First-principles data

| compound | space group | functional | result |
|---|---|---|---|
| Cu₂AsS₃ | Cmc2₁ | r2SCAN | formation energy -0.23 eV/atom |
| CuMgInTe₃ (copper magnesium indium telluride) | Cm | r2SCAN+rVV10 | band centre from the valence band top (filled shells, Te 5s) -11.38 eV; electrons per atom (filled shells, Te 5p) 4.8; band centre from the valence band top (filled shells, Te 5p) -2.90 eV |
| La-Ni-Rh-Sn compound La₃Ni₂RhSn₃ | P-62m | r2SCAN | states at Fermi level with spin-orbit coupling 0.38 per eV per atom |
| Pb₂SBr₂ | Cmcm | r2SCAN+rVV10 | hole mass (along c) 0.44 m_e; hole mass (along b) 2.5 m_e; hole mass (along a) 4.5 m_e |
| Mg₂NbN₃ (magnesium niobium nitride) | Cmc2₁ | r2SCAN | electron density of states mass 1.3 m_e; effective density of conduction states at 300 K 3.7e+19 per cm³; distance to the next conduction band 0.52 eV; hole mass 1.9 m_e; hole density of states mass 6.5 m_e; effective density of valence states at 300 K 4.2e+20 per cm³ |
| CsUTiSe₅ (cesium uranium titanium selenide) | Pmma | r2SCAN+rVV10 | mean Bader charge (Cs) 0.82 e; mean Bader charge (U) 1.94 e; mean Bader charge (Ti) 1.60 e; mean Bader charge (Se) -0.87 e |
| B-gadolinium sesquioxide | - | r2SCAN | largest spin moment within a sphere 6.85 μB |
| Sr₃SnCl₈ (strontium tin chloride) | I4/mmm | r2SCAN+rVV10 | mean Bader charge (Sr) 1.65 e; mean Bader charge (Sn) 1.40 e; mean Bader charge (Cl) -0.79 e |